Computed values

Task: estimate the harmonic free energies on RPBE//rev-vdW-DF2 result for an atomic Br adlayer on Si-terminated HfSi(210) (b < c < a) (supercell area of 1.07 nm²) (remark: not checked against measurements; rough, and ignores reactions).
Answer: θ_eq(200 °C, 10 Pa Br2) 6.5 per nm², θ_eq(300 °C, 10 Pa Br2) 6.5 per nm² and θ_eq(400 °C, 10 Pa Br2) 6.5 per nm²

Q: What does harmonic free energies on rev-vdW-DF2 give for Ru(0001) slab with a NH3 adsorbate layer (supercell area of 1.02 nm²) (remark: rough, and ignores reactions)?
A: The θ_eq(200 °C, 10 Pa NH3) is 1.0 per nm², the θ_eq(300 °C, 10 Pa NH3) is 0.0 per nm² and the θ_eq(400 °C, 10 Pa NH3) is 0.0 per nm².

Q: What does harmonic free energies on rev-vdW-DF2 give for an adlayer of atomic N on Si-terminated Mo5Si3(110) (1.01 nm² cell) (remark: not checked against measurements; rough, and ignores reactions; a lower bound, as no denser layer was counted)?
A: The θ_eq(200 °C, 10 Pa N2) is 14.9 per nm².

Task: estimate the harmonic free energies on RPBE//rev-vdW-DF2 result for an adlayer of NH3 on Si/Ti-terminated C54-TiSi2(131) (axes a < b < c) (1.11 nm² cell) (remark: not checked against measurements; rough, and ignores reactions).
Answer: θ_eq(200 °C, 10 Pa NH3) 0.0 per nm², θ_eq(300 °C, 10 Pa NH3) 0.0 per nm² and θ_eq(400 °C, 10 Pa NH3) 0.0 per nm²

Task: estimate the harmonic free energies on r2SCAN+rVV10//rev-vdW-DF2 result for the Si-terminated ZrSi2(021) surface with an adsorbed layer of atomic oxygen (lattice constants c < a < b) (supercell area of 0.92 nm²) (remark: not checked against measurements; rough, and ignores reactions; a lower bound, as no denser layer was counted).
Answer: θ_eq(200 °C, 10 Pa O2) 17.5 per nm², θ_eq(300 °C, 10 Pa O2) 17.5 per nm² and θ_eq(400 °C, 10 Pa O2) 17.5 per nm²

Task: estimate the harmonic free energies on RPBE//rev-vdW-DF2 result for Co(0001) slab with a NH3 adsorbate layer (supercell area of 0.85 nm²) (remark: not checked against measurements; rough, and ignores reactions).
Answer: θ_eq(200 °C, 10 Pa NH3) 0.0 per nm², θ_eq(300 °C, 10 Pa NH3) 0.0 per nm² and θ_eq(400 °C, 10 Pa NH3) 0.0 per nm²

Q: What does harmonic free energies on r2SCAN+rVV10//rev-vdW-DF2 give for adsorbed NH3 on the Hf/N-terminated (100) surface of HfN (supercell area of 1.03 nm²) (remark: not checked against measurements; rough, and ignores reactions)?
A: The θ_eq(200 °C, 10 Pa NH3) is 4.9 per nm², the θ_eq(300 °C, 10 Pa NH3) is 0.0 per nm² and the θ_eq(400 °C, 10 Pa NH3) is 0.0 per nm².

Q: What does harmonic free energies on optB88-vdW//rev-vdW-DF2 give for an adlayer of CO on Ni/Si-terminated NiSi(010) (axes b < a < c) (1.16 nm² cell) (remark: not checked against measurements; rough, and ignores reactions)?
A: The θ_eq(200 °C, 10 Pa CO) is 3.5 per nm², the θ_eq(300 °C, 10 Pa CO) is 0.0 per nm² and the θ_eq(400 °C, 10 Pa CO) is 0.0 per nm².